Simulation summary

Crystal	Space group	Functional	Formation energy [eV per atom]	expt.
LiSrAs	P63/mmc	DFT (r2SCAN)	-1.21	-
Hf₁₂TlGe₄C₆Bi	P6̄	DFT (r2SCAN)	-0.81	-
Zr₄RbN₅	R3̄m	DFT (r2SCAN)	-1.67	-
Mg₈IO₃₁S₇F	Cm	r²SCAN0	-2.06	-
TiMoAl2Si2	Amm2	DFT (r2SCAN)	-0.39	-
SrN₂O₆	Pa3̄	DFT-PBEsol	-1.23	formation enthalpy = -975.9 kJ/mol (298 K)
Cu₁₂Bi₁₂EuSr₁₁S₃₆	Pm	DFT (r2SCAN)	-1.05	-
CsLaTa2O7	Pmc21	hybrid DFT (HSE06)	-3.06	-
KSr4Al3(BO3)6	R-3	DFT (r2SCAN)	-2.92	-
Ga₁₃In₂Ni₁₂Ti	F4̄3m	r²SCAN+rVV10	-0.36	-
Sn₁₂TlZn₁₂As₆P₁₇	P1	r²SCANh	-0.24	-
InTlZn₇Ge₇As₁₆	P1	hybrid DFT (HSE06)	-0.20	-
TaMoS	P4/nmm	DFT (r2SCAN)	-0.40	-
HfAuGa	P63mc	DFT (r2SCAN)	-0.59	-
AuCu₅Ge₅BO₁₈	P1	r²SCAN+U	-1.40	-
Sr2V3O9	Cc	r²SCAN+U	-2.85	-
Mn₈Ca₃SrO₁₆	P2₁/m	r²SCAN+U	-2.45	-
CsCaAs	P4/nmm	DFT (r2SCAN)	-1.06	-
Na₂CsBO₃	Pmmn	DFT (r2SCAN)	-1.97	-
Ti₇Ba₃₁NaPN₃₂	P1	r²SCANh	-0.99	-
IrAl₁₆Ga₈In₇O₄₈	P1	hybrid DFT (HSE06)	-2.34	-
MgCaO₂	Pmmn	DFT (r2SCAN)	-3.00	-
Al₂CdSeS₃	Pnma	HSE06+D3	-0.99	-
Zr₂₃ScN₃₂	Pm	DFT (r2SCAN)	-1.78	-
Ti7AgGa2	P4/mmm	DFT-PBEsol	-0.29	-
PbWTi₂	P4/nmm	DFT-PBEsol	0.04	-
NiMgY₂O₆	P2₁/c	r²SCAN+U	-2.85	-
Nd₆C₅O₆	P1̄	DFT (r2SCAN)	-2.15	-
Cs₃AsS₄	Pnma	r²SCAN+rVV10	-1.11	-
Be₂B₂O₅	P2₁	HSEsol	-2.74	-
Bi₄K₅SbS₁₀	R3̄m	r²SCAN+rVV10	-0.92	-
W₁₂PtMg₁₁O₄₈	C2	r²SCANh	-2.53	-